Simulation summary

We ran r2SCAN shifted to the HSE06 gap on Ca1 O8 S2 Sn1 (space group P3̄m1) and found that its refractive index at 589 nm (across c) is 1.74 and its refractive index at 589 nm (along c) is 1.80.